Computed values

formula; space group; theory; electron mobility at 300 K (mean over directions) [cm²/(V s)]; electron mobility at 300 K (in the basal plane) [cm²/(V s)]; electron mobility at 300 K (along c) [cm²/(V s)]
yttrium silver telluride YAgTe2; P3m1, trigonal; PBEsol on HSE06 bands with spin–orbit coupling; 26.74; 32.01; 16.21